DFT results

We ran HSE06 on Ag3Sc7O12 (space group P-31m) and found that its calculated E$_g$ is 3.94 eV.